Simulation summary

Within HSE06 hybrid DFT, AlAg$_{2}$MgBa (space group I$\bar{4}$m2) (remark: without LO-TO splitting) is found to have a highest optical phonon frequency at Γ of 213 1/cm.
Within GGA-PBEsol, SrCuSb (space group P-6m2) is found to have a lowest q = 0 optical phonon frequency ν$_{opt}$ (minus sign if imaginary) of 87.08 1/cm, an ab-plane electron-phonon resistivity at 300 K of 41.77 μΩ·cm, a ρ$_{ph}$(300 K) along c of 69.74 μΩ·cm, a λ$_{ep}$ of 0.183 and a mean free path of electrons at 300 K of 10.45 nm.
TaAlCu4 (space group F-43m) was studied in PET-OMat-S (machine-learned potential), where its formation energy per atom equals 0.05 eV/atom.
Within WC, GaNiSc$_{2}$ (space group P4/mmm) is found to have a calculated E$_{g}$ of 0.00 eV.